Computed values

ωB97M-V//r2SCAN+rVV10 predicts that the reaction N-H* + HfCl4 → N-HfCl3* + HCl at a full inhibitor layer of butanoic acid (bound by nPrCOOH + NH2* → C4H7O2* + NH3; 4.3 per nm²) on amorphous Si<sub>3</sub>N<sub>4</sub> with 4.3×10¹⁴ cm⁻² NH<sub>2</sub> and 4.3×10¹⁴ cm⁻² NH (A = 1.16 nm² per cell) (remark: not checked against measurements; from a constrained structure, not a true saddle; its edge-sharing tetrahedra may be unusually reactive; one patch of a glass that a learned potential made; the slab has a lower form; the true top may be higher) has an apparent barrier (transition state vs. separated reactants) of 0.18 eV, an E<sub>a</sub> from the adsorbed state of 1.60 eV and a shift of the transition-state energy by the inhibitor, inhibited less uninhibited surface, each at its best site of 1.51 eV.